Task: estimate the DD-RSH-CAM result for interstitial H in 2H-MoS2 [P63/mmc] (remark: a charge may not be stable; not checked against measurements).
Answer: (1+/0) charge transition level above the VBM 0.94 eV, (1+/0) charge transition level below the CBM 0.53 eV, (0/1−) charge transition level above the VBM 1.17 eV and (0/1−) charge transition level below the CBM 0.29 eV